Simulation summary

LC-ωPBE-D3(BJ)/SMD//B3LYP-D4 gives the aqueous cleavage of the Si-O bond of Si(OH)3-OSO2OH (a cluster model of SiO2 in sulfuric acid) by OH⁻ (3 further explicit waters, etchant at 1 mol/L, associative path) (remark: this method missed its lab check) a G(reactant complex) − G(separated reactants) at 25 °C of -134.1 kJ mol⁻¹, a ΔG‡(TS1) vs. separated reactants (Si–O formation, 25 °C) of -94.5 kJ mol⁻¹, a relative Gibbs energy of the intermediate adduct (25 °C, separated reactants taken as zero) of -107.1 kJ mol⁻¹, a ΔG‡ of TS2 (Si–O scission with 2 H transfers, 25 °C) measured from the separated reactants of -97.6 kJ mol⁻¹ and a ΔG of the product complex vs. separated reactants (25 °C) of -140.6 kJ mol⁻¹.
ωB97M-V/C-PCM//B3LYP-D4 predicts that the aqueous cleavage of the Si-N bond of Si(NH2)3-NHBH2 (a cluster model of SiBN) by F⁻ (3 further explicit waters, etchant at 1 mol/L, associative path) (remark: this method missed its lab check) has a G(reactant complex) − G(separated reactants) at 25 °C of 34.1 kJ mol⁻¹, a ΔG‡(TS1) vs. separated reactants (Si–F formation, 25 °C) of 69.7 kJ mol⁻¹, a relative Gibbs energy of the intermediate adduct (25 °C, separated reactants taken as zero) of 38.9 kJ mol⁻¹, a ΔG‡ of the second TS (Si–N scission with H transfer, 25 °C) measured from the separated reactants of 120.9 kJ mol⁻¹ and a ΔG of the product complex vs. separated reactants (25 °C) of -11.0 kJ mol⁻¹.
ωB97M-V/SMD//B3LYP-D4 gives the aqueous cleavage of the Si-Si bond of Si(OSiH3)(SiH3)(OH)-SiH3 (a cluster model of silicon with oxygen) by HF (3 further explicit waters, etchant at 1 mol/L, associative path) (remark: this method missed its lab check) a G(reactant complex) − G(separated reactants) at 25 °C of 20.5 kJ mol⁻¹, a relative Gibbs energy of the intermediate adduct (25 °C, separated reactants taken as zero) of 51.6 kJ mol⁻¹, a TS2 free energy relative to the sum of the isolated reactants (Si-Si breaking, transfer of 3 H, T = 25 °C) of 72.7 kJ mol⁻¹ and a ΔG of the product complex vs. separated reactants (25 °C) of -116.6 kJ mol⁻¹.
ωB97M-V/SMD//B3LYP-D4 predicts that the aqueous cleavage of the Ti-O bond of Ti(OH)3-OTi(OH)3 (a cluster model of TiO2) by water (3 further explicit waters, in pure water, hydrolysis) (remark: this method missed its lab check; includes the metal's uptake of water; the metal may hold too few waters; forms with a further bridge, which can be much lower, were left out) has a G(reactant complex) − G(separated reactants) at 25 °C of 5.3 kJ mol⁻¹, a Gibbs energy of activation Δ‡G from separated reactants (titanium–oxygen bond cleavage, T = 25 °C) of 46.4 kJ mol⁻¹ and a ΔG of the product complex vs. separated reactants (25 °C) of 35.3 kJ mol⁻¹.
ωB97M-V/C-PCM//B3LYP-D4 gives aqueous Si-H hydrolysis of the SiGe model cluster SiH2(GeH3)-H by H2O (3 further explicit waters, in pure water, direct path with no adduct) (remark: this method missed its lab check) a G(reactant complex) − G(separated reactants) at 25 °C of 32.6 kJ mol⁻¹, a ΔG(separated reactants → TS) at 25 °C for Si–H rupture accompanied by Si–O formation and 4 H transfers of 138.1 kJ mol⁻¹ and a ΔG of the product complex vs. separated reactants (25 °C) of -32.5 kJ mol⁻¹.
ωB97M-V/SMD//B3LYP-D4 predicts that the aqueous cleavage of the Ge-Si bond of GeH2(SiH3)-SiH3 (a cluster model of SiGe) by HF with HCl (3 further explicit waters, etchant at 1 mol/L, its parts already together, direct path with no adduct) (remark: this method missed its lab check) has a G(reactant complex) − G(separated reactants) at 25 °C of 30.3 kJ mol⁻¹, a ΔG(TS) vs. isolated reactants at 25 °C (Ge–F formation, Ge–Si scission, 3 H transfers) of 172.9 kJ mol⁻¹ and a ΔG of the product complex vs. separated reactants (25 °C) of 14.4 kJ mol⁻¹.
ωB97M-V/SMD//B3LYP-D4 gives the aqueous cleavage of the Si-O bond of Si(OH)F2-OSiH3 (a cluster model of SiO2) by F⁻ (2 further explicit waters, etchant at 1 mol/L, associative path) (remark: this method missed its lab check) a G(reactant complex) − G(separated reactants) at 25 °C of -7.1 kJ mol⁻¹, a ΔG‡(TS1) vs. separated reactants (Si–F formation, 25 °C) of 1.3 kJ mol⁻¹, a ΔG for forming the first intermediate, an adduct, from the separate reactants at 25 °C of -30.4 kJ mol⁻¹, a second-intermediate free energy referenced to the free reactants (adduct, 25 °C) of -0.3 kJ mol⁻¹, a free-energy change from the separated reactants to the third transition state at 25 °C (breaking of the Si-O bond and transfer of 2 H) of 43.7 kJ mol⁻¹ and a ΔG of the product complex vs. separated reactants (25 °C) of -26.6 kJ mol⁻¹.
ωB97M-V/SMD//B3LYP-D4 gives the aqueous cleavage of the B-O bond of B(OH)2-OSi(OH)3 (a cluster model of borosilicate glass) by water (helped by ethylenediamine) (3 further explicit waters, etchant at 1 mol/L, associative path) (remark: this method missed its lab check) a G(reactant complex) − G(separated reactants) at 25 °C of -0.2 kJ mol⁻¹, a ΔG‡(TS1) vs. separated reactants (B–O formation, 25 °C) of 34.9 kJ mol⁻¹, a ΔG for forming the first intermediate, an adduct, from the separate reactants at 25 °C of 32.8 kJ mol⁻¹, a second-intermediate free energy referenced to the free reactants (adduct, 25 °C) of -16.3 kJ mol⁻¹, a G(TS3, B-O breaking) − ΣG(isolated reactants) at 25 °C of 28.6 kJ mol⁻¹ and a ΔG of the product complex vs. separated reactants (25 °C) of -4.9 kJ mol⁻¹.